DFT results

An O vacancy defect in PdGeO₄ (space group No. 12) (Wyckoff site 4i, x = 0.11, y = 0, z = 0.38) was studied in HSE06 (remark: further charges may be stable), where its charge-state transition level (+2/+1) referenced to the VBM equals 0.20 eV, its charge-state transition level (+2/+1) under the CBM equals 2.91 eV, its charge-state transition level (+1/0) referenced to the VBM equals 1.83 eV and its charge-state transition level (+1/0) under the CBM equals 1.28 eV.